## monoclinic Ti₆AsPO in Cm
mBEEF results
remark: doubtful: it includes the strain energy of another functional's geometry
excess enthalpy over a mechanical mixture of C2/m Ti₆As₂O and C2/m Ti₆P₂O: 1.212 meV/atom